At the transition-state theory on ωB97M-V//r2SCAN+rVV10 level, the reaction Ru(PhEt)(Et-chd) → RuC16H22(H)* (in which its Ru-C bond parts, with what it took from the surface in brackets; Ru(PhEt)(Et-chd) = (1-ethyl-1,4-cyclohexadiene)(ethylbenzene)ruthenium) on α-cristobalite SiO2(101) (Si-H coverage 4.9 nm⁻²) (1.63 nm² cell, gas at 10 Pa) (remark: r2SCAN+rVV10 missed its lab check on sticking probabilities; a lower path may exist; the product can fall back, so it assumes a further step that takes 1 s; with estimated vibrations) shows a log10 of the net turnover frequency in s⁻¹ at 150 °C, neglecting competing reactions of -14.8, a log10 of the net turnover frequency in s⁻¹ at 250 °C, neglecting competing reactions of -12.1, a log10 of the net turnover frequency in s⁻¹ at 350 °C, neglecting competing reactions of -10.5 and a log10 of the net turnover frequency in s⁻¹ at 450 °C, neglecting competing reactions of -10.7.
According to transition-state theory on r2SCAN+rVV10, the reaction C2F3O* + H2 → C2HF3O + H* at a full inhibitor layer of CF3COOH (bound by CF3COOH → C2OF3* + O* + ½ H2; 3.4 per nm²) on bare (110) face of tungsten (1.48 nm² cell, gas at 10 Pa) (remark: this method missed its lab check on layers' densities and losses; the loss may only thin the layer) has a log10 of the net turnover frequency in s⁻¹ at 150 °C, neglecting competing reactions of -18.7, a log10 of the net turnover frequency in s⁻¹ at 250 °C, neglecting competing reactions of -11.5, a log10 of the net turnover frequency in s⁻¹ at 350 °C, neglecting competing reactions of -7.1 and a log10 of the net turnover frequency in s⁻¹ at 450 °C, neglecting competing reactions of -4.9.
According to transition-state theory on rev-vdW-DF2//r2SCAN+rVV10, the reaction [C6H6N]* + CCTBA → [C6H6N]Co2(CO)5(C6H10)* + CO (CCTBA = dicobalt hexacarbonyl tert-butylacetylene) at a full inhibitor layer of aniline (bound by aniline → C6H6N* + ½ H2; 4.5 per nm²), less one molecule per cell, on bare TiN(100) (1.78 nm² cell, gas at 10 Pa) (remark: not checked against measurements; from a constrained structure, not a true saddle; the final products' energy is unknown; with estimated vibrations) has a log10 of the net turnover frequency in s⁻¹ at 150 °C, neglecting competing reactions of -30.4, a log10 of the net turnover frequency in s⁻¹ at 250 °C, neglecting competing reactions of -25.0 and a log10 of the net turnover frequency in s⁻¹ at 350 °C, neglecting competing reactions of -21.3.
According to transition-state theory on optB88-vdW//r2SCAN+rVV10, the reaction Ru(C6H6)(chd) → Ru(chd)* + C6H6* (Ru(C6H6)(chd) = (benzene)(1,3-cyclohexadiene)ruthenium) at a full inhibitor layer of bis(dimethylamino)dimethylsilane (bound by SiMe2(NMe2)2 → SiC6H17N2* + ½ H2; 1.9 per nm²) on bare (0001) face of ruthenium (1.57 nm² cell, gas at 10 Pa) (remark: not checked against measurements; from a constrained structure, not a true saddle; the inhibitors move aside, over an unknown barrier; the top may be a constrained point on the way into the layer; with estimated vibrations) has a log10 of the net turnover frequency in s⁻¹ at 150 °C, neglecting competing reactions of -7.5 and a log10 of the net turnover frequency in s⁻¹ at 250 °C, neglecting competing reactions of -6.6.
At the transition-state theory on optB88-vdW//r2SCAN+rVV10 level, the reaction Hf(NO3)4 → Hf(NO3)3* + NO3* at a full inhibitor layer of acetic acid (bound by AcOH + OH* → C2H3O2* + H2O; 6.7 per nm²), less one molecule per cell, on amorphous HfO2 with 6.7 OH per nm² (1.19 nm² cell, gas at 10 Pa) (remark: not checked against measurements; an unconfirmed saddle; one patch of a glass that a learned potential made; the product can fall back, so it assumes a further step that takes 1 s; with estimated vibrations) shows a log10 of the net turnover frequency in s⁻¹ at 150 °C, neglecting competing reactions of -12.8, a log10 of the net turnover frequency in s⁻¹ at 250 °C, neglecting competing reactions of -11.9 and a log10 of the net turnover frequency in s⁻¹ at 350 °C, neglecting competing reactions of -12.5.
At the transition-state theory on optB88-vdW//r2SCAN+rVV10 level, the reaction Hf(NMe2)4 → C8H23HfN4* + H* (by C-H scission; Hf(NMe2)4 = tetrakis(dimethylamido)hafnium) on clean RuO2(110) (1.18 nm² cell, gas at 10 Pa) (remark: r2SCAN+rVV10 missed its lab check on sticking probabilities; its electronic state is in doubt; r2SCAN+rVV10's magnetism here may be an artefact; the product can fall back, so it assumes a further step that takes 1 s; with estimated vibrations) shows a log10 of the net turnover frequency in s⁻¹ at 150 °C, neglecting competing reactions of 3.0, a log10 of the net turnover frequency in s⁻¹ at 250 °C, neglecting competing reactions of 2.4, a log10 of the net turnover frequency in s⁻¹ at 350 °C, neglecting competing reactions of 2.0 and a log10 of the net turnover frequency in s⁻¹ at 450 °C, neglecting competing reactions of 1.7.
According to transition-state theory on rev-vdW-DF2//r2SCAN+rVV10, the reaction Ru(EtCp)2 → C14H17Ru* + H* (by C-H scission; Ru(EtCp)2 = bis(ethylcyclopentadienyl)ruthenium) at a full inhibitor layer of octylphosphonic acid (bound by OctPO3H2 → PC8H18O3* + ½ H2; 5.4 per nm²) on bare Cu(111) (1.48 nm² cell, gas at 10 Pa) (remark: not checked against measurements; a surface atom is drawn up, over an unknown barrier; from a constrained structure, not a true saddle; the final products' energy is unknown; the inhibitors move aside, over an unknown barrier; with estimated vibrations) has a log10 of the net turnover frequency in s⁻¹ at 150 °C, neglecting competing reactions of -76.5, a log10 of the net turnover frequency in s⁻¹ at 250 °C, neglecting competing reactions of -62.0 and a log10 of the net turnover frequency in s⁻¹ at 350 °C, neglecting competing reactions of -52.1.
According to transition-state theory on r2SCAN+rVV10, the reaction Co(C5H5)(CO)* + H2 → Co(C5H5)(CO)(H2) (which leaves the surface, with the co-reactant's H-H bond parted) on amorphous Si3N4 with 4.3 NH2 and 4.3 NH per nm², carrying the product of CoCp(CO)2 → Co(C5H5)(CO)* + CO (1.16 nm² cell, gas at 10 Pa) (remark: not checked against measurements; a lower path may exist; a spin crossing wasn't calculated; a structure isn't fully relaxed; its edge-sharing tetrahedra may be unusually reactive; its electronic state is in doubt; one patch of a glass that a learned potential made; the precursor's own reaction is doubtful; the slab has a lower form) has a log10 of the net turnover frequency in s⁻¹ at 150 °C, neglecting competing reactions of -6.4, a log10 of the net turnover frequency in s⁻¹ at 250 °C, neglecting competing reactions of -4.4, a log10 of the net turnover frequency in s⁻¹ at 350 °C, neglecting competing reactions of -3.0 and a log10 of the net turnover frequency in s⁻¹ at 450 °C, neglecting competing reactions of -1.9.
At the transition-state theory on rev-vdW-DF2//r2SCAN+rVV10 level, the reaction Ru(dmbd)(CO)2* + H2 → Ru(dmbd)(CO)(H2)* + CO on hydroxylated monoclinic ZrO2(-111), with 4.5 bridging OH per nm², carrying the product of Ru(dmbd)(CO)3 → Ru(dmbd)(CO)2* + CO (1.33 nm² cell, gas at 10 Pa) (remark: not checked against measurements) shows a log10 of the net turnover frequency in s⁻¹ at 150 °C, neglecting competing reactions of -15.9, a log10 of the net turnover frequency in s⁻¹ at 250 °C, neglecting competing reactions of -12.2, a log10 of the net turnover frequency in s⁻¹ at 350 °C, neglecting competing reactions of -9.6 and a log10 of the net turnover frequency in s⁻¹ at 450 °C, neglecting competing reactions of -7.7.
According to transition-state theory on HSE06-D3(BJ)//r2SCAN+rVV10, the reaction Ru(cymene)(chd) → Ru(cymene)* + chd (Ru(cymene)(chd) = (1,3-cyclohexadiene)(p-cymene)ruthenium) on amorphous TiO2 surface with an OH density of 4.1 nm⁻² (1.46 nm² cell, gas at 10 Pa) (remark: r2SCAN+rVV10 missed its lab check on sticking probabilities; a higher saddle may lie on the way; a lower path may exist; a spin crossing wasn't calculated; one patch of a glass that a learned potential made; the saddle covers only part of the step) has a log10 of the net turnover frequency in s⁻¹ at 150 °C, neglecting competing reactions of -6.0, a log10 of the net turnover frequency in s⁻¹ at 250 °C, neglecting competing reactions of -2.2, a log10 of the net turnover frequency in s⁻¹ at 350 °C, neglecting competing reactions of -1.6 and a log10 of the net turnover frequency in s⁻¹ at 450 °C, neglecting competing reactions of -1.3.
According to transition-state theory on optB88-vdW//r2SCAN+rVV10, the reaction MoO2Cl2 → MoO2Cl* + Cl* on Mo(110) surface covered by half a monolayer of oxygen on triply coordinated sites in a (2×1) pattern (1.12 nm² cell, gas at 10 Pa) (remark: r2SCAN+rVV10 missed its lab check on sticking probabilities; a bond of the adsorbed molecule is much longer than in the gas; a lower path may exist; its electronic state is in doubt; other bonds change too; the path was followed in a higher electronic state; the product can fall back, so it assumes a further step that takes 1 s) has a log10 of the net turnover frequency in s⁻¹ at 150 °C, neglecting competing reactions of 0.0, a log10 of the net turnover frequency in s⁻¹ at 250 °C, neglecting competing reactions of 0.0, a log10 of the net turnover frequency in s⁻¹ at 350 °C, neglecting competing reactions of 0.0 and a log10 of the net turnover frequency in s⁻¹ at 450 °C, neglecting competing reactions of 0.0.
According to transition-state theory on optB88-vdW//r2SCAN+rVV10, the reaction Ru(dmbd)(CO)3 → Ru(dmbd)(CO)2* + CO (Ru(dmbd)(CO)3 = tricarbonyl(2,3-dimethylbutadiene)ruthenium) on (OH + H)/Si(100)-(2×1) (1 OH and 1 H per dimer, all OH on the same side of the row) (1.18 nm² cell, gas at 10 Pa) (remark: r2SCAN+rVV10 missed its lab check on sticking probabilities; with estimated vibrations) has a log10 of the net turnover frequency in s⁻¹ at 150 °C, neglecting competing reactions of -11.6, a log10 of the net turnover frequency in s⁻¹ at 250 °C, neglecting competing reactions of -9.6, a log10 of the net turnover frequency in s⁻¹ at 350 °C, neglecting competing reactions of -8.2 and a log10 of the net turnover frequency in s⁻¹ at 450 °C, neglecting competing reactions of -7.2.
At the transition-state theory on optB88-vdW//r2SCAN+rVV10 level, the reaction C5H7O2* + H2 → Hacac + H* at a full inhibitor layer of acetylacetone (enol) (bound by Hacac → C5H7O2* + H*; 2.6 per nm²) on clean (001) surface of C54-type TiSi2 (1.57 nm² cell, gas at 10 Pa) (remark: r2SCAN+rVV10 missed its lab check on layers' densities and losses; from a constrained structure, not a true saddle; the slab has a lower form; with estimated vibrations) shows a log10 of the net turnover frequency in s⁻¹ at 150 °C, neglecting competing reactions of -24.8, a log10 of the net turnover frequency in s⁻¹ at 250 °C, neglecting competing reactions of -18.6, a log10 of the net turnover frequency in s⁻¹ at 350 °C, neglecting competing reactions of -14.4 and a log10 of the net turnover frequency in s⁻¹ at 450 °C, neglecting competing reactions of -11.5.
At the transition-state theory on rev-vdW-DF2//r2SCAN+rVV10 level, the reaction O-[C6H11]* + MoCl5 → O-MoCl4* + [C6H11]Cl* at a full inhibitor layer of 3-hexyne (bound by hexyne + H* → C6H11*; 2.8 per nm²), less one molecule per cell, on OH-terminated wz-CoO(0001), 5.7 bridge-bonded OH per nm², a model for cobalt's native oxide (1.40 nm² cell, gas at 10 Pa) (remark: not checked against measurements; an unconfirmed saddle; its electronic state is in doubt; other bonds change too; this method nearly closes the oxide's gap; with estimated vibrations) shows a log10 of the net turnover frequency in s⁻¹ at 250 °C, neglecting competing reactions of -8.8, a log10 of the net turnover frequency in s⁻¹ at 400 °C, neglecting competing reactions of -3.9 and a log10 of the net turnover frequency in s⁻¹ at 550 °C, neglecting competing reactions of -0.8.
At the transition-state theory on HSE06-D3(BJ)//r2SCAN+rVV10 level, the reaction MoF6 → MoF5* + F* at a full inhibitor layer of butylphosphonic acid (bound by BuPO3H2 + OH* → PC4H10O3* + H2O; 5.4 per nm²), less one molecule per cell, on amorphous Al2O3 surface with an OH density of 7.2 nm⁻² (1.11 nm² cell, gas at 10 Pa) (remark: not checked against measurements; a higher saddle may lie on the way; an unconfirmed saddle; one patch of a glass that a learned potential made; the product can fall back, so it assumes a further step that takes 1 s; the reference layer relaxed to a lower form; the slab has a lower form; with estimated vibrations) shows a log10 of the net turnover frequency in s⁻¹ at 250 °C, neglecting competing reactions of -5.7.
According to transition-state theory on ωB97M-V//r2SCAN+rVV10, the reaction O-H* + Hf(NMe2)4 → O-Hf(NMe2)3* + HNMe2 (Hf(NMe2)4 = tetrakis(dimethylamido)hafnium) at a full inhibitor layer of butanethiol (bound by BuSH + OH* → C4H9S* + H2O; 5.8 per nm²), less one molecule per cell, on (0001)-oriented hexagonal La2O3 with a hydroxyl-terminated surface carrying 10.0 OH sites per nm² (1.20 nm² cell, gas at 10 Pa) (remark: not checked against measurements; from a constrained structure, not a true saddle; the final products' energy is unknown; the slab has a lower form; the surface has many forms, and lower ones may exist; with estimated vibrations) has a log10 of the net turnover frequency in s⁻¹ at 150 °C, neglecting competing reactions of -56.7, a log10 of the net turnover frequency in s⁻¹ at 250 °C, neglecting competing reactions of -47.4 and a log10 of the net turnover frequency in s⁻¹ at 350 °C, neglecting competing reactions of -41.1.